First-principles data

Nb self-diffusion along the Σ3 (111)[1-10] symmetric tilt grain boundary in bcc Nb; r²SCAN (remark: this method missed its lab check; the interface's composition is only metastable; a lower structure of the clean boundary exists); formation energy of a Nb vacancy, E_f^vac -0.27 eV; self-interstitial formation energy in Nb 0.41 eV